Task: estimate the HSE06-D3(BJ)//r²SCAN+rVV10 result for the reaction MoCl4* + H2 → MoHCl3* + HCl on amorphous SiO2 with 4.1 OH per nm², carrying the product of O-H* + MoCl5 → O-MoCl4* + HCl (1.45 nm² surface unit cell) (remark: not checked against measurements; from a constrained structure, not a true saddle; one patch of a glass that a learned potential made; the precursor's own reaction is doubtful; the slab has a lower form).
Answer: ΔETS (vs. separated reactants) 0.68 eV

Q: What does rev-vdW-DF2//r²SCAN+rVV10 give for the reaction HfCl4 → HfCl3* + Cl* at a full inhibitor layer of acetic acid (bound by AcOH → C2H3O2* + ½ H2; 7.6 per nm²) on Ru(0001) (clean surface) (1.57 nm² surface unit cell) (remark: not checked against measurements; the inhibitors move aside, over an unknown barrier)?
A: The ΔETS (vs. separated reactants) is 1.67 eV, the activation barrier relative to the adsorbed state is 1.98 eV, the transition-state energy difference between the inhibited and uninhibited surfaces (inhibited − uninhibited, each at its best site) is 4.00 eV and the ΔE_rxn (separated reactants → adsorbed products) is 1.13 eV.

Q: What does r²SCAN+rVV10 give for the reaction [C4H6O2]H* + RuO4 → [C4H6O2]ORuO2(OH)* at a full inhibitor layer of butanoic acid (bound by nPrCOOH + NH2* → C4H7O2* + NH3; 4.3 per nm²) on a-Si3N4 with 4.3 NH2/nm² and 4.3 NH/nm² (1.16 nm² surface unit cell) (remark: not checked against measurements; its edge-sharing tetrahedra may be unusually reactive; one patch of a glass that a learned potential made; the slab has a lower form)?
A: The ΔETS (vs. separated reactants) is 0.62 eV, the activation barrier relative to the adsorbed state is 1.22 eV and the ΔE_rxn (separated reactants → adsorbed products) is -1.27 eV.

Task: estimate the rev-vdW-DF2//r²SCAN+rVV10 result for the reaction HfCp(NMe2)3 → Hf(C5H5)(NMe2)2* + NMe2* (HfCp(NMe2)3 = (cyclopentadienyl)tris(dimethylamido)hafnium) at a full inhibitor layer of 3-hexyne (bound by hexyne → C6H9* + ½ H2; 3.4 per nm²) on W(110) (clean surface) (1.48 nm² surface unit cell) (remark: not checked against measurements; from a constrained structure, not a true saddle; the inhibitors move aside, over an unknown barrier).
Answer: ΔETS (vs. separated reactants) 4.19 eV, activation barrier relative to the adsorbed state 4.90 eV and transition-state energy difference between the inhibited and uninhibited surfaces (inhibited − uninhibited, each at its best site) 6.57 eV

Q: What does r²SCAN+rVV10 give for the reaction O-H* + Hf(NMe2)4 → O-Hf(NMe2)3* + HNMe2 (Hf(NMe2)4 = tetrakis(dimethylamido)hafnium) at a full inhibitor layer of acetylacetone (enol) (bound by Hacac + OH* → C5H7O2* + H2O; 3.6 per nm²) on amorphous Al2O3 with 7.2 OH per nm² (1.11 nm² cell) (remark: not checked against measurements; from a constrained structure, not a true saddle; one patch of a glass that a learned potential made; the slab has a lower form)?
A: The ΔETS (vs. separated reactants) is 0.95 eV and the activation barrier relative to the adsorbed state is 1.68 eV.